DFT results

The neutral H_i defect in Sr6AlGaN6 [No. 174] (28-atom supercell, elemental reference states) was studied in r2SCAN meta-GGA, where its energy of formation equals 0.1 eV.
The neutral Se_As defect (6-fold site) in a sheet of As2Se3 (supercell size: 30 atoms, chemical potential limit: Se-rich) was studied in MACE-MPA-0 (machine-learned potential), where its energy of formation equals 0.7 eV.
Within rev-vdW-DF2, the neutral Va_Zr defect in ZrTa4C5 [No. 166] (40-atom supercell, elemental reference states) (remark: doubtful: it includes the strain energy of another functional's geometry) is found to have an energy of formation of 6.3 eV.
A neutral Ge vacancy (next to 2 Ge and 2 Si) in Ge3Si [P-4m2] (32-atom cell, Ge-rich) was studied in DFT (PBE), where its energy of formation equals 3.1 eV.
The neutral Va_In defect in Cu2InGaTe4 [No. 82] (32-atom supercell, elemental reference states) was studied in PET-OMAD-S (machine-learned potential), where its energy of formation equals 1.7 eV.
Within PET-OMat-S (machine-learned potential), a neutral P vacancy (next to 1 Al and 3 B) in InAlB2P4 [R3m] (32-atom cell, from the pure elements) is found to have an energy of formation of 3.2 eV.
Within PBE+D3(BJ), the neutral Va_Bi defect (site 3 of 6) in Bi3Te2Se [No. 156] (36-atom supercell, elemental reference states) (remark: doubtful) is found to have an energy of formation of 2.2 eV.
The neutral Va_S defect (site 2 of 2) in LiHS [No. 26] (24-atom supercell, elemental reference states) was studied in SevenNet-0 (machine-learned potential), where its energy of formation equals 2.3 eV.
The neutral Va_N defect (site 1 of 2) in HfTi3C2N2 [No. 25] (32-atom supercell, elemental reference states) was studied in DFT-LDA (remark: doubtful: it includes the strain energy of another functional's geometry), where its energy of formation equals 4.3 eV.
Within PET-OMat-S (machine-learned potential), the neutral Va_Si defect (9-fold site) in PtCo2Si6 [No. 71] (36-atom supercell, elemental reference states) is found to have an energy of formation of 1.3 eV.
The neutral Va_Ge defect in Heusler LiPd2Ge [No. 225] (32-atom supercell, elemental reference states) was studied in DFT-LDA (remark: doubtful: it includes the strain energy of another functional's geometry), where its energy of formation equals 2.6 eV.
Within PET-OMat-S (machine-learned potential), the neutral Va_Zn defect in NaZnAs [No. 129] (+2.25% biaxial (001) strain, 24-atom supercell, elemental reference states) is found to have an energy of formation of 1.3 eV.